First-principles data

According to HSE06 on r²SCAN+rVV10 geometries, polar Pca2₁ Hf0.5Zr0.5O2 containing Li on 6.25% of cation sites together with compensating O-site vacancies on 4.69% of O sites (stress-free, one quasi-random Hf15Zr15Li2O61 cell) (remark: not checked against measurements; the polar phase is strongly distorted) has a theoretical bandgap energy (counting any defect levels) of 5.51 eV.
At the r²SCAN+rVV10 level, the band of the Si-O stretch of OH bonded to Si (mixed with the motion of the slab's own bonds; bend of OH bonded to Si; the lower in wavenumber of 2 such; 2 modes per cell) at the reacting site after the step Mg-O-H* + HfCl4 → Mg-O-HfCl3* + HCl (earlier: MgCp2 binds at O-H and loses Cp as CpH, then H2O replaces the grafted group's Cp with OH, releasing CpH) on alpha-cristobalite SiO2 (101) surface carrying 4.9 × 10¹⁴ single silanols/cm² (1.6 nm² cell) (remark: the product may have lower forms) shows an average bond length for the stretching mode of 1.629 angstrom, a Cartesian interatomic force constant along the bond of 26.5 eV/Å² and a weight of the assigned motion in the band of 51 %.
At the r²SCAN level, K on Sn's site next to interstitial H in alpha-SnO (P4/nmm) (charge 0, C1 but nearly Cs symmetry, local vibrational mode: the highest of 3, mainly a stretch of O-H) (remark: the structure may be metastable in r2SCAN) shows a harmonic frequency of 3387 cm-1, a harmonic vibrational frequency of the deuterated defect (H → D) of 2468 cm-1 and a harmonic wavenumber after ¹⁶O → ¹⁸O isotopic substitution of one oxygen atom 0.98 Å from the defect's hydrogen of 3375 cm-1.
According to RPBE ΔSCF on r²SCAN+rVV10 geometries, a surface Ti atom (bonded to H and 8 Si; level with the adsorbate-free surface's top heavy atom) beside intact adsorbed SiH3(NiPr2) on pristine (001) facet of C54-type TiSi2 (coverage 0.64 per nm²) (remark: its lab check passed, but had no case like this; the thin slab distorts; the surface is metastable, as it has a lower form; its calibration, in a metal, may not carry over; a bond of the surface opens) has a Ti 2p3/2 core-level binding energy (CLBE, Fermi-level reference, aligned to one measured peak) of 453.81 eV.